Calculated properties

Formula & Case & Functional & Remark & Net Cu growth per cycle (300 °C) [atoms/nm²] \\
\hline
thermal ALD Cu on Cu(111), pulse sequence [CuI]3 → NH$_{3}$ → H$_{2}$ & doses: 10 Pa for 2 s then 100 Pa for 10 s then 100 Pa for 10 s, with 5 s purges & a mean-field microkinetic model on rev-vdW-DF2 (worse than guessing on published processes) & this model missed its lab check; growth may be false or begin too cold, as the functionals may put it too far downhill; self-limited growth & 0.57 \\